DFT (PBEsol) run on trigonal Y2ZrZn3(10-10) (P-3m1), 4.2 Å film finished: calculated electronic band gap = 0.00 eV
r2SCAN+SOC run on cubic ZrNbMoIr (F-43m) finished: E_f = -0.50 eV/atom
r2SCAN+D3(BJ) run on orthorhombic CsB3H8 (Cmcm), Si(B) (5-fold site), 1 in 18 finished: M_tot per cell = 1 Bohr magnetons, highest spin moment of any atom = 0.061 Bohr magnetons
EV93 run on orthorhombic NbMo2ReS8 (Pmm2), neutral V(Mo) (site 1 of 2), 24-atom cell finished: density of states within about 0.4 eV of the Fermi energy = 0.602 states/eV per atom
PET-OMAD-S (machine-learned potential) run on monoclinic K2SbBr5 (C2) finished: average volume per atom = 41.4 Å³ per atom
DFT (r2SCAN) run on tetragonal LaY2In (I-4m2) finished: calculated electronic band gap = 0.00 eV
DFT (PBEsol) run on Fe3PtPdNi3 (P4mm), Cu substituting for Pd, 1 in 4 finished: density of states within about 0.4 eV of the Fermi energy = 1.024 states/eV per atom, spin polarization near the Fermi level = -40.77 %, M_tot per cell = 42.77 Bohr magnetons, highest spin moment of any atom = 2.869 Bohr magnetons
r2SCAN+D3(BJ)-ATM run on trigonal MgRh3In2 (P-3m1) finished: average volume per atom = 15.7 Å³ per atom
optB88-vdW run on orthorhombic W3Ag(010) (Immm), 6.6 Å film finished: WF = 5.18 eV
SOGGA run on Mg4Te3S (Amm2) finished: CBM effective mass = 0.23 m0
r2SCAN+D3(BJ) run on CaS2O6 (R3) finished: calculated direct gap E_g,dir = 6.437 eV
DFT (PBEsol) run on trigonal Co3PtNi2(11-20) (P3m1), 7.7 Å film finished: density of states within about 0.2 eV of the Fermi energy = 1.200 states/eV per atom, spin polarization near the Fermi level = -70.24 %, highest spin moment of any atom = 1.992 Bohr magnetons